Calculated properties

Crystal	Case	Method	Remark	log10 of net reaction events per site per second at 150 °C, disregarding competing reactions	log10 of net reaction events per site per second at 250 °C, disregarding competing reactions	log10 of net reaction events per site per second at 350 °C, disregarding competing reactions
methylated a-SiO<sub>2</sub> slab modeling SiOCH, bearing 2.8 Si-CH<sub>3</sub> groups and 1.4 OH groups per nm²	reaction O-H* + Ru(dmpd)2 → O-Ru(dmpd)* + Hdmpd (Ru(dmpd)2 = bis(2,4-dimethylpentadienyl)ruthenium) at a full inhibitor layer of (dimethylamino)trimethylsilane (bound by SiMe3(NMe2) + H* → SiC3H9* + C2H7N; 0.7 per nm²), 1.45 nm² cell, gas at 10 Pa	transition-state theory on ωB97M-V//r2SCAN+rVV10	not checked against measurements; one patch of a glass that a learned potential made; the slab may have a lower form; with estimated vibrations	-13.2	-10.9	-9.3